Calculated properties

At the rev-vdW-DF2//r2SCAN+rVV10 level, the reaction O-H* + HfI4 → O-HfI3* + HI at a full inhibitor layer of (dimethylamino)trimethylsilane (bound by SiMe3(NMe2) + H* → SiC3H9* + C2H7N; 2.8 per nm²), less one molecule per cell, on a-SiO2 (4.1 OH/nm²) (cell footprint 1.45 nm²) (remark: not checked against measurements; one patch of a glass that a learned potential made; the slab has a lower form) shows a transition-state energy referenced to the reactants at infinite separation of 0.15 eV, a surface reaction barrier starting from the adsorbed state of 0.63 eV, an ETS(inhibited) − ETS(uninhibited), each at its best site of 0.73 eV, a reaction energy from the separated reactants to the adsorbed products of -0.22 eV and a reaction energy including product desorption, relative to the separated reactants of 0.08 eV.